r²SCAN gives W2Al3 (space group P4/m, no. 83) a mean atomic volume of 15.1 Å³/atom.
HISS gives TiGaSi (space group Cmcm, no. 63) (-1.2% equibiaxial strain in (001)) a mean atomic volume of 14.3 Å³/atom.